Simulation summary

Ac4As3 (space group I-43d)
functional: r2SCAN+rVV10
ΔH$_f$: -1.4 eV per atom

BiMnGeO$_5$ (space group #55), temperature: 300
functional: Boltzmann equation in PET-OMat, on a structure that the potential relaxed and DFT didn't
average phonon linewidth as a percentage of frequency at 300 K from a BTE calculation with a machine learning potential (MLP): 11.46 %

K$_2$LaMoO$_5$ (space group #62)
functional: r²SCAN
theoretical density: 4.64 g/cc
energy above the convex hull of competing phases: 179 meV atom⁻¹
cohesion energy: 5.24 eV per atom

Bi$_2$SnS$_4$ (space group #62)
functional: r²SCAN
ΔH$_f$: -0.4 eV per atom

Be$_2$TiO$_4$ (space group #65)
functional: r²SCAN
magnetic moment per atom: 0.0 Bohr magnetons per atom

Ta$_6$O (1-22) surface (space group #2)
functional: r²SCAN
surface energy: 2.5 J/m^2

Ba$_3$Be$_4$Si$_4$B$_4$O$_{21}$ (space group #4)
functional: r²SCAN
bulk modulus B: 115 GPa

ZrCu$_6$Ga$_6$ (112) surface (space group #71)
functional: r²SCAN
surface energy: 1.5 J/m^2

ordered Cd$_{0.5}$Zn$_{0.5}$Se$_{0.5}$S$_{0.5}$ (space group #160)
functional: an optimally tuned hybrid (PBE-based, with a spin-orbit correction)
excess of the minimum direct energy gap over E$_g$ as predicted by the optimally tuned hybrid: 0.00 eV

Zn$_2$AuGaTe$_4$ (space group #121)
functional: r2SCAN+rVV10
ΔH$_f$: -0.4 eV per atom

Sr$_4$Hf$_2$Ta$_9$Fe$_{10}$Sb$_{11}$S$_4$ (space group #119)
functional: r²SCAN
magnetic moment per atom: 0.0 Bohr magnetons per atom

Cu$_9$Be$_4$AuSi$_4$B$_2$S$_{20}$ (space group #82), temperature: 300
functional: r²SCAN
Γ$_{4ph}$/Γ$_{total}$ of heat-carrying phonons at 300 K (r2SCAN, BTE): 14.8 %
κ-weighted median phonon MFP (r2SCAN, BTE, 300 K): 16.9 nm